α-cristobalite SiO<sub>2</sub>(101) surface with 4.9 single silanol groups per nm², C atom (in C2H6Al; bonded to 3 H and C) of the adsorbed product of the step O-AlEt2* → O-AlHEt* + CH2=CH2 (earlier: AlEt3 monomer binds at O-H and loses Et as C2H6), adsorbed at an areal density of 0.61/nm² / HSE06 ΔSCF on r2SCAN+rVV10 geometries (remark: its lab check passed, but had no case like this; the product may have lower forms) / core-level C 1s binding energy (from the vacuum level of the adsorbate-free surface, calibrated to one measured line) 289.66 eV
β-Si<sub>3</sub>N<sub>4</sub> (0001) surface without adsorbates, C atom (in CH3; bonded to 3 H, and to Si of the surface) of reacted Pt(MeCp)Me3 (split into C9H15Pt (on N and Si) and H (on N)), adsorbed at an areal density of 0.67/nm² / HSE06 ΔSCF on r2SCAN+rVV10 geometries (remark: its lab check passed, but had no case like this; the surface is metastable, as it has a lower form; other products may be lower) / core-level C 1s binding energy (from the vacuum level of the adsorbate-free surface, calibrated to one measured line) 290.05 eV